First-principles data

Crystal & Case & Theory & Remark & Quadrupole coupling C_Q of ¹⁷O [MHz] \\
\hline
amorphous InGaZnO$_{4}$ & O atom (bonded to 1 In, 1 Ga and 1 Zn at 1.83 to 2.18 Å), undefected host, quenched structure no. 4 & HSE06 on r²SCAN geometries & such values missed their lab check; a learned potential made the glass & 5.50 \\